DFT results

Hf7Re(P2O7)8 (P1) was studied in r2SCAN meta-GGA (remark: the magnetic order is undecided), where its magnetic moment equals 0.04 μ_B/atom.
ordered Mg0.25Hg0.25Zn0.5Se (I-42m, tetragonal) was studied in r2SCAN meta-GGA, where its mean atomic volume equals 25.1 Å3/atom.